Calculated properties

r²SCAN run on orthorhombic Au3Ba2Si (Pmm2, orthorhombic) finished: density of states at the Fermi level with spin-orbit coupling = 0.52 per eV per atom
r²SCAN run on Ca6Ag2N (P21/c) finished: product of resistivity and electron mean free path along the least favourable axis = 37.9 ×10⁻¹⁶ Ω m²
r²SCAN run on Mg6Ag10Zn (P-31m) finished: CIELAB lightness = 89, CIELAB a* = 3, color parameter b* = -2, C*_ab = 4
r²SCAN run on hexagonal SnTi4P2S (P-6m2, hexagonal) finished: ΔE_f = -1.16 eV per atom
r²SCAN run on orthorhombic Ru3Co3Nb2 (Pmmm, orthorhombic) finished: 4d-projected local density of states at the Fermi level per eV per niobium atom = 0.42, 3d-projected local density of states at the Fermi level per eV per cobalt atom = 0.75, 4d-projected local density of states at the Fermi level per eV per ruthenium atom = 0.91
r2SCAN+rVV10 run on cubic V4InTe8 (F-43m, cubic) finished: magnetic moment per atom = 0.54 μB/atom
r²SCAN run on monoclinic NiCoZr4As2 (Pm, monoclinic) finished: As 4s orbital occupancy per atom = 1.5, mean energy of the filled arsenic 4s states measured from the Fermi level = -12.01 eV, As 4p orbital occupancy per atom = 3.8, mean energy of the filled arsenic 4p states measured from the Fermi level = -4.13 eV
r²SCAN run on Y4RhIn (C2/c) finished: Rh magnetic moment = 0.06 Bohr magnetons